Simulation summary

Crystal & Case & Method & Remark & ΔE_B(O 1s) with respect to the pristine-film O average [eV] \\
\hline
low-density non-crystalline InGaZnO4 (mass density 5.24 g/cm³) & O atom (neighbours Ga at 1.86 Å (which has 4 O), In at 2.03 Å (4 O), Zn at 2.14 Å (4 O); 2.02 Å from the defect) at an O vacancy holding one H (charge +1; as H on metal; the missing O was bonded to 1 In, 2 Ga and 1 Zn; nearest metals Ga at 2.0 Å, Ga at 2.0 Å, Zn at 2.1 Å, In at 2.4 Å and Zn at 3.7 Å) & HSE06 ΔSCF on r²SCAN geometries & not checked against measurements; a learned potential made the glass; the structure isn't a minimum in HSE06; without the cell's charged background, about 0.2 eV higher per unit of positive charge & -0.11 \\